According to optB88-vdW, SnCdCs2TeSe3 [Cm] has a hole mass (harmonic mean over directions) of 0.604 m_e. At the MACE-MPA-0 (machine-learned potential) level, InIr2Y [P6_3/mmc] (remark: without LO-TO splitting) shows a top optical phonon of 155 cm-1. At the DFT-r2SCAN level, Sn2MgLu [P4/nmm] shows a density of states within about 0.2 eV of the Fermi level of 0.474 states/eV per atom. According to PET-OMat-S (machine-learned potential), Fe2Sr2CP2 [C2/m] has a lowest optical phonon at the zone centre (negative if imaginary) of 108.8 cm⁻¹. According to DFT-PBEsol, hexagonal SrNiO3 [P63/mmc] (remark: doubtful: the cell is unstable against strain in DFT) has an elastic constant C11 of 185.3 GPa, an elastic constant C12 of 63.56 GPa, an elastic constant C13 of 43.01 GPa, an elastic constant C33 of 265.6 GPa and an elastic constant C44 of -18.73 GPa. According to DFT-r2SCAN, In5AgY6 [Cmmm] has an energy of formation of -0.6 eV/atom. At the EAM (force field) level, W2TiTa [P4/mmm] shows an energy relative to the Fm-3m order of -33.42 meV/atom. According to DFT-HSE06, ZnSn2Pb3S6 [C2/m] has a calculated band gap of 0.7 eV. According to r²SCAN-L, PbCu6 [R-3m] has a density of states within about 0.2 eV of the Fermi level of 0.316 states/eV per atom. At the MS0 level, PtCo [P-3m1] shows a net moment of 1.1 μB/atom. Experiment gives PtCo (CuAu type, P4/mmm) a saturation moment per atom of 1 μB (0 K, ordered state). According to HSE03, Ir4Sb4SeS3 [R3] has a calculated smallest direct gap of 2.071 eV. At the DFT-r2SCAN level, NbWCoCu [Pmm2] shows an energy of formation of 0.2 eV/atom. At the optB88-vdW level, ZrHf4N4 [I4/m] shows an energy of formation of -1.9 eV/atom. At the DFT-r2SCAN level, NbTlBa2O6 [R-3] (+1.6% uniaxial strain along [0001]) shows a volume of 15 Å³/atom. At the DFT-PBEsol level, Co7RhNi2 [P3m1] shows a density of states within about 0.2 eV of the Fermi level of 1.018 states/eV per atom, a spin polarisation near the Fermi level of -45.25 % and a largest spin moment on one atom of 1.693 μB. According to PBEsol+SOC, Al4Ga2P5As [P3m1] (-1.5% biaxial strain in the (0001) plane) has a calculated band gap of 1.0 eV.